Simulation summary

At the r²SCAN level, a free-standing 2D crystal of Zr2Hf4Se11S shows an ionization energy of 5.86 eV.
According to PBE+D3(BJ), a free-standing 2D crystal of HfSSe [No. 156] (N = 5 layers) has an ionization energy of 5.68 eV.